First-principles data

| crystal | space group | system | theory | remark | result |
|---|---|---|---|---|---|
| Rb<sub>2</sub>Hg<sub>3</sub>Te<sub>4</sub> | No. 60 | - | r2SCAN+rVV10 | - | crystal density 6.64 g/cm³; energy above the lowest-energy combination of other phases -27 meV/atom; crystal binding energy relative to isolated atoms 2.15 eV atom⁻¹ |
| Sc8Cu4Ga32S | P4/mmm | no spin | DFT (r2SCAN) | - | formation energy from the elements -0.3 eV atom⁻¹ |
| CoTh2N3 | Immm | - | DFT (r2SCAN) | - | atomic volume 14 Å^3/atom |
| lithium calcium orthosilicate | No. 121 | (001) surface | DFT (r2SCAN) | - | specific surface energy 1.0 J/m^2 |
| Na<sub>3</sub>AlAs<sub>2</sub> | No. 72 | - | hybrid DFT (HSE06) | - | calculated band-gap energy 1.7 eV |
| ScAlN2 | Pna21 | - | r2SCAN+rVV10 | - | bulk modulus B 165 GPa |
| NbSi23O48 | P1 | - | DFT (r2SCAN) | the magnetic order is undecided | largest atomic magnetic moment 0.38 Bohr magnetons; magnetisation μ<sub>0M</sub> 0.01 T; lowest energy among non-FM spin configurations, referenced to FM 0.0 meV per magnetic atom |
| CaPb<sub>3</sub>Te<sub>4</sub> | No. 65 | - | r2SCAN+rVV10 | - | shear modulus 26 GPa; modulus of elasticity in tension 65 GPa |
| CsYF<sub>4</sub> | No. 63 | - | an optimally tuned hybrid (PBE-based) | - | tuned short-range Fock exchange fraction α 43.6 %; WF spread Ω for the orbital used to tune the hybrid 0.64 Å² |
| Ga<sub>27</sub>As<sub>26</sub>N | No. 1 | neutral gallium vacancy, Ga-rich | DFT (r2SCAN) | - | ΔE<sub>f</sub> 3.4 eV |
| CuIn3Sb2Te2 | Cmm2 | neutral Te vacancy | r2SCAN+rVV10 | - | vacancy-induced Δμ<sub>tot</sub> 0.00 Bohr magnetons |
| SrPt<sub>3</sub>Cu<sub>2</sub> | No. 191 | (10-10) surface | DFT (r2SCAN) | - | specific surface energy 1.6 J/m^2 |
| TaNb | Pm-3m | (110) surface | RPBE | - | energy of hydrogen adsorption with the revised Perdew–Burke–Ernzerhof (RPBE) functional -0.871 eV |
| pyrite-type MgTe2 | Pa-3 | - | G0W0@r2SCAN | - | calculated QP gap at the G0W0 level 2.14 eV |
| MnPd<sub>5</sub>Si | No. 123 | - | r2SCAN+rVV10 | - | crystal density 9.83 g/cm³; energy above the lowest-energy combination of other phases 9 meV/atom; crystal binding energy relative to isolated atoms 4.89 eV atom⁻¹; N(E<sub>F</sub>) 0.25 per eV per atom |
| MgRuSb | P4/nmm | (001) surface | r2SCAN+rVV10 | - | specific surface energy 0.8 J/m^2 |